We ran r2SCAN meta-GGA on Ir2GeSi in P21/m and found that its heat of formation is -0.54 eV atom⁻¹.

When germanium (111) functionalized with a 2:1 mixed monolayer of CF3 and arsenic is calculated with DFT (PBEsol) (remark: counted from the hydrogen-terminated face), the Δ(surface stress) is 0.392 N/m.